Calculated properties

Q: What does DFT (r2SCAN) give for molybdenum at the Σ3 (111)[1-10] symmetric tilt grain boundary in fcc rhodium (site of lowest segregation energy, one solute atom per 0.75 nm²)?
A: The nearest Rh neighbour distance from the Mo solute is 2.66 angstrom, the Bader charge of the Mo solute is 1.08 e and the atomic volume of the Mo solute (Voronoi) is 13.5 Å^3.